Simulation summary

r2SCAN with spin–orbit coupling predicts that free holes in Cd₄Al₆MoO₁₆ [I4̄3m] (remark: The holes are so heavy that they may hop rather than move in bands, which the calculation assumes) has a highest power factor over relaxation time (300 K) of 9.9 ×10¹⁰ W/(m K² s), a highest power factor over relaxation time (600 K) of 10 ×10¹⁰ W/(m K² s) and a highest power factor over relaxation time (900 K) of 9.1 ×10¹⁰ W/(m K² s). HSE06 with spin–orbit coupling gives free holes in ordered Ge₀.₄₃₇₅Si₀.₅₆₂₅ [P1] a highest power factor over relaxation time (300 K) of 10 ×10¹⁰ W/(m K² s), a highest power factor over relaxation time (600 K) of 34 ×10¹⁰ W/(m K² s) and a highest power factor over relaxation time (900 K) of 59 ×10¹⁰ W/(m K² s). r2SCAN with spin–orbit coupling predicts that free holes in Zr₂TiNi₃PdAs₄ [Pm] (remark: The undoped crystal's own electrons and holes change the coefficient by 10 μV/K or more up to 10²⁰ per cm³ at 300 K, up to 10²¹ at 600 K and up to 10²¹ at 900 K, and the second set's often at heavier doping and lower temperature too. Those values, of which some even have their sign reversed, hang on the overlap, and on giving electrons and holes the same relaxation time. r2SCAN can close a real gap. HSE06 gives these bands no gap) has a highest power factor over relaxation time (300 K) of 3.1 ×10¹⁰ W/(m K² s), a highest power factor over relaxation time (600 K) of 2.5 ×10¹⁰ W/(m K² s) and a highest power factor over relaxation time (900 K) of 0.70 ×10¹⁰ W/(m K² s). r2SCAN with spin–orbit coupling gives holes in Ba3YIrO6 [R-3c] (remark: The holes are so heavy that they may hop rather than move in bands, which the calculation assumes) a highest power factor over relaxation time (300 K) of 6.1 ×10¹⁰ W/(m K² s), a highest power factor over relaxation time (600 K) of 4.8 ×10¹⁰ W/(m K² s) and a highest power factor over relaxation time (900 K) of 3.8 ×10¹⁰ W/(m K² s).